| formula | symmetry | system | functional | result |
|---|---|---|---|---|
| BaOs2O6 | P-31m | 189Os Mössbauer spectrum | DFT (r2SCAN) | Os Mössbauer isomer shift with respect to the ¹⁸⁹Ir source -0.01 mm/s |
| Ba2Bi2Si4O13 | C2/c, monoclinic | - | DFT (r2SCAN) | elastic tensor component C11 114 GPa; elastic tensor component C12 21.6 GPa; elastic tensor component C13 43.9 GPa; elastic tensor component C22 117 GPa; elastic tensor component C23 66.3 GPa; elastic tensor component C33 135 GPa |
| FeRhSi | P4/nmm | - | DFT (r2SCAN) | D(EF) 0.26 per eV per atom |
| LiCa2LaTe4 | P2/m, monoclinic | - | hybrid DFT (HSE06) | theoretical smallest direct gap 1.47 eV; bandgap calculated with spin–orbit coupling (SOC) 1.20 eV; theoretical minimum direct band gap with spin-orbit coupling 1.20 eV |